Simulation summary

compound & space group & system & method & result \\
\hline
Ir$_2$Cu$_2$Ni & R-3m & cell parameters taken from Ir$_2$Cu$_2$Pd & r2SCAN & density of states within about 0.2 eV of the Fermi level 0.880 states/eV per atom; spin polarisation near the Fermi level -21.43 %; largest spin moment on one atom 0.597 μB \\
W2SiGe3 & Amm2 & - & PBEsol & density of states within about 0.2 eV of the Fermi level 0.224 states/eV per atom; shear modulus (Hill average) 159.4 GPa; Young's modulus (Hill average) 378.3 GPa; Drude plasma energy (mean over directions) 2.667 eV; resistivity times mean free path, ρλ (mean over directions) 42.48 10⁻¹⁶ Ω m²; Poisson's ratio (Hill average) 0.187 \\
RuRh$_2$Zn & Cmmm & - & LDA & density of states within about 0.2 eV of the Fermi level 1.054 states/eV per atom; mean Fermi velocity 3.713 10⁵ m/s \\
CaAuAs & P-6m2 & +4.5% uniaxial strain along [1-100] & GW (G₀W₀@PBE) & density of states within about 0.2 eV of the Fermi level 0.213 states/eV per atom; mean Fermi velocity 5.329 10⁵ m/s \\
Nb$_2$PtPd & I4/mmm & cell parameters taken from Nb$_2$PtNi & WC & density of states within about 0.2 eV of the Fermi level 0.641 states/eV per atom; mean Fermi velocity 5.778 10⁵ m/s \\
CuGeP2 & I-42d & +1% biaxial strain in the (001) plane & r2SCAN & density of states within about 0.2 eV of the Fermi level 0.495 states/eV per atom; energy relative to the unstrained cell 1.106 meV/atom; mean in-plane stress, positive in tension 1.030 GPa \\
In4NSb3 & Amm2 & - & MS2 & density of states within about 0.2 eV of the Fermi level 0.295 states/eV per atom \\
Hf3ZrAl2 & P-3m1 & - & PBEsol+SOC & density of states within about 0.2 eV of the Fermi level 0.917 states/eV per atom \\